non-crystalline InGaZnO<sub>4</sub>, Zn atom (bonded to 4 O at 1.93 to 2.03 Å) (the higher in coupling of 2 such), non-defective cell, melt-quench realization 8 / HSE06 on r²SCAN geometries (remark: such values missed their lab check; a learned potential made the glass) / ⁶⁷Zn quadrupolar coupling constant C_Q: 17.0 MHz